When Mo at the B position in zinc-blende boron monophosphide (+1 charge state with 2 unpaired e⁻) is calculated with r2SCAN + T-matrix (remark: not checked against measurements; leaves out scattering by the defect's spin or reorientation), the phonon-scattering resonance frequency f_res is 3.2 THz.